DFT results

Task: estimate the r2SCAN result for EuAu5Ga (I-4m2).
Answer: D(EF) with spin-orbit interaction 0.62 per eV per atom

Q: What does r2SCAN give for Ba7Pt2Au2In (I4/mmm)?
A: The D(EF) with spin-orbit interaction is 0.70 per eV per atom.

Task: estimate the r2SCAN result for MnAu2Zn (P4/mmm).
Answer: D(EF) with spin-orbit interaction 0.28 per eV per atom

Q: What does r2SCAN give for La2AgAu3 (Fmmm)?
A: The D(EF) with spin-orbit interaction is 0.67 per eV per atom.

Q: What does r2SCAN give for LuOsB2 (Pnma)?
A: The D(EF) with spin-orbit interaction is 0.28 per eV per atom and the spin-orbit-corrected cohesive energy E_coh is 6.78 eV atom⁻¹.

Q: What does r2SCAN+rVV10 give for Pb2SbAt (R-3m)?
A: The D(EF) with spin-orbit interaction is 0.04 per eV per atom.

Task: estimate the r2SCAN result for Hf4NbC5 (I4/m).
Answer: D(EF) with spin-orbit interaction 0.19 per eV per atom and spin-orbit-corrected cohesive energy E_coh 7.86 eV atom⁻¹

Q: What does r2SCAN give for YPtGa2 (Cmcm)?
A: The D(EF) with spin-orbit interaction is 0.34 per eV per atom.